Simulation summary

crystal  case  theory  remark  result
pristine Ta(110)  ordered monolayer of the phosphonic acid C12H11O3P (R-PO(OH)2 → RPO3H* + ½ H2, R = biphenyl-4-yl), coverage 4.35 molecules nm⁻², 2 per surface cell  optB88-vdW on rev-vdW-DF2 geometries  not checked against measurements  SAM formation energy per molecule vs the unfunctionalized surface and gas-phase precursor (negative if exothermic) -3.94 eV
GaAs (gallium(III) arsenide)  bismuth atom occupying a gallium lattice site, net charge 0 e  DFT (r2SCAN)  -  mean Bader charge on 4 As atoms at 2.8 Å from the defect centre -0.69 e; mean Bader charge on 11 Ga atoms at 4.1 Å from the defect centre 0.67 e; mean Bader charge on 4 As atoms at 4.7 Å from the defect centre -0.67 e
oxidative addition reaction RhH(CO)3 + H2S → RhH2(SH)(CO)3 in the gas phase  -  transition-state theory with Eckart tunneling on PBE0-D3(BJ)//ωB97X-D3(BJ)  the same calculation in ωB97M-V missed its lab check on rates; may be far slower at low pressure  log10 k at 100 °C (high-pressure limit, k in cm³ molecule⁻¹ s⁻¹) -18.0; log10 k at 200 °C (high-pressure limit, k in cm³ molecule⁻¹ s⁻¹) -17.1; log10 k at 300 °C (high-pressure limit, k in cm³ molecule⁻¹ s⁻¹) -16.4; log10 k at 400 °C (high-pressure limit, k in cm³ molecule⁻¹ s⁻¹) -15.9
H_i in a-In-Al-Zn-O (In:Al:Zn = 3:1:2)  Δμ = 0 relative to ½H2, EF = CBM, sample 5 with 154 atoms  HISS  a learned potential made the glass; the activation energy is too high, to judge by measurements on In-Ga-Zn oxides  E_form,min + E_mig (long-range), charge +1 0.69 eV